DFT results

[DFT (PBEsol)] YPd2Ge2 [I4/mmm]: cell volume per atom = 17.8 Å^3/atom
[r2SCAN meta-GGA] Pd5Ag4 [C2/m]: cell volume per atom = 15.9 Å^3/atom
[PET-OMAD-S (machine-learned potential)] Sc4PTeSeS [P2/m]: cell volume per atom = 19.7 Å^3/atom
[DFT (PBEsol)] MgMnRh2 [R-3m]: cell volume per atom = 13.8 Å^3/atom
[HISS] ZrTa2W8 [C2/m]: cell volume per atom = 16.5 Å^3/atom
[r2SCAN meta-GGA] Nb2Si5C4Ge3 [R3m], external pressure of 1 GPa: cell volume per atom = 14.5 Å^3/atom
[r2SCAN meta-GGA] Al5BNP3As2 [Pm]: cell volume per atom = 17.7 Å^3/atom
[WC] RbNa2Bi [Fm-3m]: cell volume per atom = 32.1 Å^3/atom
[PET-OMAD-S (machine-learned potential)] Y6ScInN8 [P2/m]: cell volume per atom = 13.7 Å^3/atom
[r2SCAN meta-GGA] VGe2 [P6222], -2% biaxial strain in the (0001) plane: cell volume per atom = 13.9 Å^3/atom
[DFT (PBEsol)] Cd5Cu [Cmmm], external pressure of 8 GPa: cell volume per atom = 17.4 Å^3/atom
[DFT (PBEsol)] BaAgCuSe2 [Cmme]: cell volume per atom = 23.2 Å^3/atom
[DFT (PBEsol)] Ta3Co4Ge4 [Immm]: cell volume per atom = 13.5 Å^3/atom
[r2SCAN meta-GGA] RbAlAsH [P63mc]: cell volume per atom = 23.3 Å^3/atom
[HSE06 hybrid DFT] YC [Cmcm]: cell volume per atom = 16.0 Å^3/atom
[r2SCAN meta-GGA] LaMnPtGe2 [I-4m2], -1% (001) biaxial strain: cell volume per atom = 19.3 Å^3/atom